Computed values

| formula | space group | system | theory | remark | ionization potential (IP) [eV] |
|---|---|---|---|---|---|
| rhombohedral Pb$_{2}$STe(11-20) slab | R3m | 8.5 Å film | r2SCAN | - | 4.9 |
| La2AgP2O | C2/m | (110) surface, 4.0 Å film | r²SCAN+D3(BJ) | - | 2.9 |
| KLiS | P4/nmm | (100) surface, 4.3 Å film | PBEsol | - | 3.1 |
| calcium magnesium oxide | - | (010) film, about 9 Å thick, with Zn for the outermost Mg | r2SCAN | - | 4.3 |
| tetragonal BaSr$_{3}$S$_{4}$(110) slab | P4/mmm | 6.1 Å film | PBEsol+D3(BJ) | - | 4.0 |
| trigonal YAgSe$_{2}$(11-20) slab | P-3m1 | 4.0 Å film | LDA | - | 5.6 |
| trigonal LaYCu$_{2}$O$_{4}$(11-20) slab | P-3m1 | 7.3 Å film | r2SCAN | - | 3.8 |
| tetragonal BaSr$_{2}$Fe$_{2}$O$_{6}$(101) slab | I4/mmm | 3.8 Å film | PBEsol | not the ground state | 3.9 |
| rhombohedral SrCaNI(11-20) slab | R-3m | 7.7 Å film | PBEsol | - | 3.4 |
| monoclinic InAlSe$_{2}$(010) slab | C2/c | 12.1 Å film | r²SCAN+rVV10 | - | 5.7 |
| calcium iodide | - | Se$_\text{I}$ in a sheet, 1 in 24 | HISS | doubtful | 7.7 |
| monoclinic silver tetrachloroaurate | C2/c | sheet, 2 layers | r²SCAN+D3(BJ) | - | 7.0 |
| orthorhombic HfSnS$_{3}$Se(110) slab | Imm2 | 10.4 Å film | PBEsol | - | 6.0 |
| orthorhombic Ag$_{3}$AsSe$_{4}$(100) slab | Pmn2$_{1}$ | 4.0 Å film | r2SCAN | - | 5.4 |
| monoclinic NaH$_{2}$I | P2$_{1}$/m | sheet, 2 layers | rev-vdW-DF2 | - | 6.0 |
| Mo5Se8Te2 | Cm | sheet, 1 layer | HSE06 | - | 5.5 |
| Sb2SSeTe | - | 2D sheet | r2SCAN | doubtful: the cell's symmetry or starting geometry may have kept it from a lower structure | 5.7 |
| triclinic In$_{2}$SiS$_{3}$ | P-1 | sheet, 3 layers | MS0 | - | 4.9 |
| trigonal TlCoBiCl$_{6}$(11-20) slab | P312 | 6.7 Å film | HISS | - | 8.4 |
| orthorhombic YCuO$_{3}$(100) slab | Pnma | 6.2 Å film | HSE12 | - | 7.2 |
| cubic RhAsS(001) slab | P2$_{1}$3 | 14.4 Å film | r²SCAN+D3(BJ) | - | 5.2 |
| InAlAs2 | P3m1 | (11-20) surface, 16.6 Å film | PBEsol | - | 5.0 |
| monoclinic SnGeS$_{2}$Se$_{2}$ | P2$_{1}$/m | sheet, 1 layer | rev-vdW-DF2 | doubtful | 6.2 |
| Al2NP | Cm | (010) surface, 3.5 Å film | r2SCAN | - | 6.2 |